With r2SCAN molecular dynamics, we obtain for the recoil ejection of HfF from the surface of fluorinated m-HfO2 (001) slab, 7.6 bridging F/nm², then 0.9/nm² O each exchanged for 2 F (outward-normal kick to HfF (3× Hf-O, 3× Hf-F surface bonds, Hf at −1.70 Å relative to the highest atom), 1.06 nm² cell area, 0 K, one trajectory, 16.03 eV recoil, fragment comprising the kicked atoms and ligands that remained bound to them, less any that dissociated) (remark: may be off, as the trajectory didn't conserve energy well) a decelerating force on the departing fragment at 14.47 fs of 4.18 eV/Å, a decelerating force on the departing fragment at 26.7 fs of 4.72 eV/Å, a decelerating force on the departing fragment at 41.57 fs of 5.69 eV/Å, a decelerating force on the departing fragment at 59 fs of 5.71 eV/Å, a decelerating force on the departing fragment at 82.78 fs of 4.15 eV/Å and a decelerating force on the departing fragment at 107.59 fs of 2.16 eV/Å.
With r2SCAN molecular dynamics, we obtain for the recoil ejection of MoH from the surface of initially bare Mo(110), then modified (added H: 3.6 per nm²) (kick along the outward normal to the group MoH as a whole with ligands that it shared with its neighbours, which has 10 Mo-Mo and 2 H-Mo bonds to the surface and whose Mo lies 1.07 Å below the highest atom, 0.84 nm² cell at 0 K, one trajectory after a recoil of 8.011 eV, the departing fragment being the kicked atoms with any ligands that hung on them, less any that have broken away) a decelerating force on the departing fragment at 143.49 fs of 0.65 eV/Å, a decelerating force on the departing fragment at 189.5 fs of 0.12 eV/Å and a decelerating force on the departing fragment at 242.23 fs of 0.22 eV/Å.